First-principles data

MgSb2O6 (P42/mnm), neutral O vacancy (site 1 of 2), 36-atom cell, from the pure elements | DFT (r2SCAN) | ΔEf 4.12 eV
CaH2 (Fm-3m, #225), (110)-oriented surface, film thickness 11.4 Å | hybrid DFT (HSE06) | computed Eg (direct) 1.748 eV
Ru2Rh (C2/c), (001) surface, 8.5 Å film | DFT (r2SCAN) | electron work function 5.08 eV
1T-SnS2, sheet, 1-layer slab | PBE+D3(BJ) | conduction band minimum below the vacuum level 5.17 eV; vs measured: SnS2 (P-3m1): electron affinity 4.16 eV (single crystal, 300 K, slight surface contamination, possible band bending, XPS and IPES)
InGaAl2Sb4 (Cm, #8), (010)-oriented surface, film thickness 4.4 Å | MACE-MPA-0 (machine-learned potential) | γ_surf 0.40 J m-2
ordered Sb2Se0.5Te2.5 (P-1, #2), Se_i[0] center, 30 atoms per supercell, pure elements as reference | MACE-MPA-0 (machine-learned potential) | ΔEf 0.94 eV
Rh2CoCu3Ni2 (Fmm2) | PET-OMat-S (machine-learned potential) | atomic volume 12.2 Å³/atom
tetragonal BiOBr (P4/nmm) | r2SCAN+D3(BJ) | a 3.923 Å | lattice constant c 8.165 Å; vs measured: a = 3.915, c = 8.076 Å (tetragonal)
ordered Ga0.75Al0.25N (P3m1, #156), (11-20)-oriented surface, film thickness 4.8 Å | HSE06@PBE | conduction band minimum below the vacuum level 3.84 eV
MnFeTe2 (P-3m1, #164) | DFT (PBE) | net magnetic moment μ 1.25 μB per atom
HgZnSeTe (R3m), (11-20) surface, 8.6 Å film | HSEsol | ionization potential 5.92 eV
ordered CdS0.5Se0.5 (P4/mmm, #123), (110)-oriented surface, film thickness 11.0 Å | DFT (PBEsol) | conduction band minimum below the vacuum level 5.14 eV
AgAl3 (C2/m) | PBE+D3(BJ) | density of electronic states g(E) within roughly 0.2 eV on either side of the Fermi level 0.315 states/eV per atom
Si5C3Ge2 (Cm, #8) | PET-OMat-S (machine-learned potential) | E_f 0.17 eV/atom
YGaO3 (R-3c) | BLYP | atomic volume 11.9 Å³/atom
HfZr2TiN4 (P4/mmm), neutral Hf-on-Ti antisite, 32-atom cell | DFT (PBE) | density of electronic states g(E) within roughly 0.4 eV on either side of the Fermi level 0.353 states/eV per atom
ScIn2Al3N6 (P31m, #157) | DFT (PBEsol) | computed bandgap 2.14 eV
tetragonal WSi2, (001)-oriented surface, film thickness 15.7 Å | SCAN (remark: doubtful: it includes the strain energy of another functional's geometry) | γ_surf 2.69 J m-2
LiAgCO3 (P2_1, #4) | SevenNet-0 (machine-learned potential) | atomic volume 12.3 Å³/atom
α-MnTe (P6_3/mmc, #194) | hybrid DFT (HSE06) (remark: not the ground state) | net magnetic moment μ 2.46 μB per atom
ordered Sn0.3Ge0.3Si0.4 (R3m, #160) | GFN1-xTB (tight binding) | second-order elastic constant C44 24.19 GPa | Poisson's ratio from the Hill-averaged bulk and shear moduli 0.328 | empirical Vickers hardness estimate 3.856 GPa
HfSiO4 (Pmn2_1, #31), O_i[0] center, 48 atoms per supercell, pure elements as reference | SevenNet-l3i5+D3(BJ) (machine-learned potential) | ΔEf 2.07 eV
Mg2ZnO3 (Immm, #71), As_O center (site 1 of 2), As doping level: 16.7% | DFT (PBE) (remark: doubtful: the moment doesn't fit the electron count, so bands are partly filled on this k-mesh) | computed max. energy gap near EF 0.704 eV | computed energy gap between occupied and unoccupied states 0.000 eV
rock-salt MgTe, (001)-oriented surface, film thickness 14.9 Å | TPSS | ionization potential 4.97 eV
Ni2ZnO4 (I4_1/a, #88) | PBEsol+U | net magnetic moment μ 0.29 μB per atom
greenockite (CdS), (11-20)-oriented surface, film thickness 4.1 Å | HSE06@PBE | ionization potential 6.81 eV; vs measured: CdS (P63mc): ionisation energy 7.21 eV
ordered InP0.8As0.2 (Imm2, #44) | PBE+D3(BJ) (remark: doubtful: it includes the strain energy of another functional's geometry) | E_f -0.18 eV/atom
LaCuGe (P6_3/mmc, #194), (11-20)-oriented surface, film thickness 8.6 Å | DFT (PBEsol) | average nearest-neighbor distance ⟨dNN⟩ 2.610 Å | vertical distance between the film's topmost and bottommost nuclei 6.442 Å | smallest interatomic separation 2.382 Å
Y2C2IBr (Cm, #8), sheet, 2L | DFT-LDA (remark: doubtful) | electron work function 4.81 eV
TiSi (Cmmm, #65), (010)-oriented surface, film thickness 8.4 Å | DFT (PBE) | electron work function 3.58 eV
diamond (C), Li_C center, 1 in every 54 substituted | DFT (PBEsol) | total magnetization of the cell 1 Bohr magnetons | largest atomic spin magnetic moment 0.112 Bohr magnetons
In2Si2O7 (C2/m), (110) surface, 10.4 Å film | HSE06@PBE | computed Eg (direct) 4.353 eV